With MACE-MPA-0 (machine-learned potential), we obtain for Cd1 Li2 O4 Si1 [No. 25] a formation energy of -2.01 eV atom⁻¹.
Calculations on Ge1 Si1 Zr1(001) [No. 15] (t_film = 4.5 Å) with PBE (remark: doubtful: it includes the strain energy of another functional's geometry) yield a surface energy of 1.43 J m⁻².
With PBE, we obtain for V_Na[0] (site 2 of 3) in Na5 O6 Re1 [No. 12] (36-atom supercell, referenced to the pure elements) (remark: doubtful: it includes the strain energy of another functional's geometry) an E_f of 3.52 eV.
Calculations on Zn_Ga (next to 4 As) in As2 Ga3 Sb1 [No. 119] (1 in every 15 substituted) with PBE yield an a of 4.175 Å, a c lattice constant of 17.72 Å, an average distance from the dopant site to its 4 nearest neighbors of 2.494 Å and an atomic volume change ΔΩ/Ω0 of -0.994 %.
Calculations on an ultrathin sheet of Ga8 S1 Se5 Te2 with MS2 yield a conduction-band effective mass of 0.21 m_0.
Calculations on S1 Se1 Zn2(11-20) [No. 156] (t_film = 3.9 Å) with PBE+D3(BJ) yield a calculated smallest direct gap of 3.370 eV.
Calculations on Al2 As1 P1(11-20) [No. 156] (t_film = 5.9 Å) with HSE06 yield an E_vac − E_VBM of 6.03 eV.
Calculations on Br1 Ca1 P1 Sr1(110) [No. 123] (t_film = 9.2 Å) with r²SCAN (remark: doubtful: it includes the strain energy of another functional's geometry) yield a surface energy of 0.32 J m⁻².